Simulation summary

crystal & symmetry & case & theory & result \\
\hline
trigonal Al1 Co1 Fe4 (101̄3) surface & No. 156 & - & r²SCAN & surface energy 2.56 J/m2 \\
cubic rubidium tetrathioarsenate & No. 217 & - & r²SCAN & net magnetic moment 0.00 μB/atom \\
orthorhombic Ca1 O3 Zn2 & No. 44 & - & r²SCAN & bulk modulus 117 GPa \\
tetragonal Ca1 In5 Ni1 & No. 123 & - & r²SCAN & computed band gap 0.00 eV \\
La2RhGe3 & P6/mmm & (20-21) surface & r²SCAN & work function 3.52 eV \\
rhombohedral Li2 O6 Tc1 W1 & No. 146 & - & r2SCAN+U & net magnetic moment 0.00 μB/atom \\
orthorhombic chlorine pentafluoride & No. 36 & - & HSE06 & computed band gap 5.22 eV \\
orthorhombic O4 V1 W1 & No. 60 & - & r2SCAN+U & volume 10.6 Å³/atom \\
tetragonal Ag1 As1 In2 Se2 & No. 119 & - & r2SCAN+rVV10 & bulk modulus 55 GPa \\
monoclinic sodium yttrium chloride & No. 14 & - & r2SCAN+rVV10 & formation energy -2.37 eV/atom \\
hexagonal C2 Ge1 V3 & No. 194 & - & r²SCAN & density 6.37 g/cm³; energy above competing phases 33 meV/atom; cohesive energy 6.06 eV/atom; states at Fermi level 0.70 per eV per atom \\
Cu2InAlSeS3 & P1 & - & HSE06 with spin-orbit coupling & excess of the least direct gap over the band gap by HSE06 with spin-orbit coupling 0.00 eV; narrowing of HSE06's band gap by spin-orbit coupling 0.01 eV \\
orthorhombic Nb6 Sn5 (001) surface & No. 71 & - & r²SCAN & surface energy 1.63 J/m2 \\
cubic Au1 In1 Ti6 & No. 200 & - & PBEsol & formation energy -0.28 eV/atom \\
triclinic C₂₀H₄B₂F₁₀ & No. 2 & - & HSE06+D3 & formation energy -0.59 eV/atom \\
triclinic Al1 N7 O2 Ra1 Si5 & No. 1 & - & r²SCAN & formation energy -1.77 eV/atom \\